Relaxed structures from a DFT study of the reaction Ti(N(CH3)2)2Cl2* + H* → Ti(N(CH3)2)2Cl* + HCl* on Si-terminated C54-TiSi2(111) precovered with 13.9 H per nm²

They can include metastable forms and reference structures, such as a clean host or a free molecule. Learned potentials proposed many of the starting structures, and made any amorphous part.

A slab (H19Si48Ti24), relaxed in rev-vdW-DF2 with the first 30 atoms held:
91
Lattice="11.8869 0 0 -3.2621 11.4608 0 0 0 27.5" pbc="T T F"
Si 0.07 2.651 6
Si 6.014 2.651 6
Si 2.945 6.471 6
Si 8.889 6.471 6
Si -0.123 10.292 6
Si 5.82 10.292 6
Si 3.042 1.896 6.934
Si 8.986 1.896 6.934
Si -0.026 5.716 6.934
Si 5.917 5.716 6.934
Si 2.849 9.536 6.934
Si 8.792 9.536 6.934
Ti 5.072 0.384 7.256
Ti 11.016 0.384 7.256
Ti 2.004 4.204 7.256
Ti 7.947 4.204 7.256
Ti -1.065 8.024 7.256
Ti 4.879 8.024 7.256
Ti -0.968 3.448 8.19
Ti 4.975 3.448 8.19
Ti 1.907 7.269 8.19
Ti 7.85 7.269 8.19
Ti -1.162 11.089 8.19
Ti 4.782 11.089 8.19
Si 1.062 1.936 8.512
Si 7.005 1.936 8.512
Si 3.937 5.757 8.512
Si 9.88 5.757 8.512
Si 0.868 9.577 8.512
Si 6.812 9.577 8.512
Si 4.035 1.196 9.422
Si 9.937 1.2 9.412
Si 0.938 5.025 9.405
Si 6.874 5.016 9.44
Si -2.132 8.832 9.394
Si 3.828 8.849 9.413
Si 2.909 3.439 9.688
Si 8.851 3.455 9.7
Si -0.152 7.266 9.75
Si 5.778 7.27 9.681
Si 2.732 11.083 9.695
Si 8.645 11.093 9.716
Si 2.858 6.524 10.577
Si 0.014 2.694 10.654
Si 5.942 2.708 10.694
Si 8.862 6.5 10.71
Si 5.77 10.333 10.747
Si -0.157 10.351 10.68
Ti 1.968 1.112 10.937
Ti 7.918 1.14 10.991
Ti -1.067 4.943 10.989
Ti 4.829 4.979 11.024
Ti 7.735 8.728 10.952
Ti 1.793 8.777 10.954
Ti 4.996 0.417 11.914
Ti 1.944 4.171 11.941
Ti 7.844 4.19 11.931
Ti 4.717 8.007 11.913
Ti 11.024 0.373 12.035
Si 3.792 2.604 12.021
Si 9.832 2.663 11.982
Si 6.724 6.486 11.956
Si -2.269 10.212 11.989
Si 3.665 10.32 12.024
Ti -1.033 7.971 12.077
Si 0.933 6.434 12.198
Si 6.703 9.451 13.008
Si 1.101 1.928 13.184
Si 7.025 1.881 13.247
Si 3.476 5.918 13.174
Si 0.959 9.614 13.207
H 3.078 3.428 13.277
Si 9.887 5.625 13.254
H 3.495 7.494 13.34
H -2.969 10.924 13.278
H 11.395 1.623 13.444
H 0.818 3.485 13.39
H 0.059 7.132 13.401
H 5.459 1.539 13.469
H 6.817 3.447 13.47
H 8.346 5.262 13.511
H 9.672 7.204 13.479
H 5.251 9.024 13.545
H -0.638 9.278 13.462
H 0.733 11.165 13.455
H 6.632 10.928 13.587
H 1.655 1.522 14.519
H 1.509 9.168 14.531
H 7.569 1.476 14.584
H -1.418 5.23 14.579
H 3.949 5.547 14.56
